Simulation summary

According to r2SCAN+rVV10, an interstitial Cu atom (Cuᵢ) in rock-salt lead(II) selenide has a Bader charge of the Cu atom in charge state +1 of 0.33 e.
According to r2SCAN+rVV10, a top Cu atom (originally bonded to 3 O) carrying 2 Cl and 2 PMe3 (the surface has 2 H on its O atoms) on clean CuO(111) (surface area of 1.39 nm² per cell) (remark: a state is an ion pair, not a neutral adsorbed molecule; a state may be metastable; an electron also moves, which the equation doesn't show; r2SCAN+rVV10 distorts this crystal's cell) has a Bader partial charge on the copper atom of 0.45 e, a summed ligand Bader charge of -0.85 e, a Cu atom outward displacement of 3.28 angstrom and a residual coordination number of the Cu atom to the surface of 0.